- gaseous ZrCp(OH), name: (cyclopentadienyl)(hydroxo)zirconium: binary-encounter-Bethe (BEB) theory on Hartree-Fock orbitals with an ωB97M-V threshold (remark: not checked against measurements; Hartree-Fock's electronic state may differ from DFT's) total electron-impact ionization cross section at the peak 18.0 Å², electron energy at the peak of the ionisation cross section 71 eV
- gaseous Ni(dmamp), name: (1-dimethylamino-2-methyl-2-propoxo)nickel: binary-encounter-Bethe (BEB) theory on Hartree-Fock orbitals with an ωB97M-V threshold (remark: not checked against measurements; Hartree-Fock's electronic state may differ from DFT's) total electron-impact ionization cross section at the peak 20.7 Å², electron energy at the peak of the ionisation cross section 84 eV
- gaseous ReCl4, name: rhenium tetrachloride: binary-encounter-Bethe (BEB) theory on Hartree-Fock orbitals with an ωB97M-V threshold (remark: not checked against measurements; Hartree-Fock's electronic state may differ from DFT's) total electron-impact ionization cross section at the peak 15.8 Å², electron energy at the peak of the ionisation cross section 74 eV
- gaseous Si2H4, name: disilene: binary-encounter-Bethe (BEB) theory on Hartree-Fock orbitals with an ωB97M-V threshold total electron-impact ionization cross section at the peak 9.04 Å²
- gaseous B(SiH3)Cl2, name: dichloro(silyl)borane: binary-encounter-Bethe (BEB) theory on Hartree-Fock orbitals with an ωB97M-V threshold (remark: not checked against measurements) total electron-impact ionization cross section at the peak 11.9 Å², electron energy at the peak of the ionisation cross section 68 eV
- gaseous Zr(NH2)2(NMe2)2, name: diamidobis(dimethylamido)zirconium: binary-encounter-Bethe (BEB) theory on Hartree-Fock orbitals with an ωB97M-V threshold (remark: not checked against measurements; Hartree-Fock's electronic state may differ from DFT's) total electron-impact ionization cross section at the peak 25.1 Å², electron energy at the peak of the ionisation cross section 76 eV
- gaseous RuCl2Br2, name: dibromodichlororuthenium: binary-encounter-Bethe (BEB) theory on Hartree-Fock orbitals with an ωB97M-V threshold (remark: not checked against measurements; Hartree-Fock's electronic state may differ from DFT's) total electron-impact ionization cross section at the peak 17.3 Å², electron energy at the peak of the ionisation cross section 72 eV
- gaseous NiO(OH), name: hydroxooxonickel: binary-encounter-Bethe (BEB) theory on Hartree-Fock orbitals with an ωB97M-V threshold (remark: not checked against measurements; its ionization threshold is unsure; Hartree-Fock's electronic state may differ from DFT's) total electron-impact ionization cross section at the peak 5.92 Å², electron energy at the peak of the ionisation cross section 108 eV